With rev-vdW-DF2, we obtain for an As-on-Se substitution (site 3 of 4) in Hf<sub>3</sub>TiSe<sub>8</sub> (space group P-3m1, No. 164) (1 in 24) (remark: doubtful: it includes the strain energy of another functional's geometry) a substitutional energy of 1.57 eV.

With PET-OMat-S (machine-learned potential), we obtain for a Se-on-Sb substitution in Al<sub>4</sub>As<sub>3</sub>Sb (space group I-42m, No. 121) (1 in 4) a substitutional energy of -0.86 eV.

With optB88-vdW, we obtain for an In-on-Ge substitution (5-fold site) in Ba<sub>2</sub>MgAu<sub>4</sub>Ge<sub>3</sub> (space group C222, No. 21) (1 in 9) (remark: doubtful: it includes the strain energy of another functional's geometry) a substitutional energy of -0.13 eV.

Calculations on P substituting for S in Pd2InS3 (space group P-3m1) (1 in 18) with PBEsol yield a substitutional energy of 0.28 eV.

Calculations on a Lu-on-Mg substitution in γ-magnesium orthogermanate (1 in 8) with PBEsol+D3(BJ) (remark: doubtful: it includes the strain energy of another functional's geometry) yield a substitutional energy of 0.40 eV.

With MACE-MPA-0 (machine-learned potential), we obtain for a Sr-on-Ca substitution in CaMg<sub>2</sub>Au<sub>2</sub> (space group I4/mmm, No. 139) (1 in 5) a substitutional energy of -0.03 eV.

Calculations on a Ga-on-In substitution in AuInSn (space group F-43m, No. 216) (1 in 8) with r²SCAN yield a substitutional energy of 0.24 eV.

With r²SCAN, we obtain for a Ti-on-Ta substitution in TaW<sub>7</sub> (space group P-4m2, No. 115) (1 in 4) a substitutional energy of -0.02 eV.

Calculations on an Y-on-La substitution (site 1 of 4) in H-type lanthanum disilicate (1 in 8) with PBEsol yield a substitutional energy of 0.34 eV.

With r2SCAN+D3(BJ)-ATM, we obtain for an I-on-S substitution in stannite copper cadmium tin sulfide (1 in 16) a substitutional energy of 1.37 eV.

With HSE06, we obtain for a P-on-Se substitution in W<sub>2</sub>SeTe<sub>3</sub> (space group P-3m1, No. 164) (1 in 8) (remark: doubtful: it includes the strain energy of another functional's geometry) a substitutional energy of 1.20 eV.

Calculations on a W-on-Ta substitution (site 2 of 2) in Ti<sub>3</sub>Ta<sub>2</sub>NbRu<sub>6</sub> (space group P4mm, No. 99) (1 in 4) with HSE06 (remark: doubtful: it includes the strain energy of another functional's geometry) yield a substitutional energy of 1.71 eV.

With optB88-vdW, we obtain for a Be-on-Pt substitution in PtTe (space group R-3m, No. 166) (1 in 14) (remark: doubtful: it includes the strain energy of another functional's geometry) a substitutional energy of 1.13 eV.

With WC, we obtain for an As-on-S substitution (site 1 of 2) in Cu<sub>2</sub>CdGeS<sub>3</sub>Te (space group Cm, No. 8) (1 in 12) (remark: doubtful: it includes the strain energy of another functional's geometry) a substitutional energy of 1.30 eV.

Calculations on an Os-on-Fe substitution in HfCrFeAl (space group F-43m, No. 216) (1 in 8) with r²SCAN (remark: doubtful) yield a substitutional energy of -1.14 eV.

With HSE06, we obtain for an Al-on-Ag substitution in phi-AgIn<sub>2</sub> (1 in 8) a substitutional energy of 0.26 eV.